Calculated properties

At the HSE06 level, the (001) face of CaCo₄In₆ [I4̄2m, no. 121] (d_slab = 9.5 Å) shows an electron work function of 4.43 eV.
According to r2SCAN, Ti₆W₃CoNi₂ [Cmmm, no. 65] has a Voigt-Reuss-Hill Poisson ratio ν_VRH of 0.352, a longitudinal acoustic velocity (polycrystalline average) of 5.254 km s⁻¹, a polycrystalline transverse sound velocity of 2.507 km s⁻¹ and a ΘD (elastic) of 343.5 K.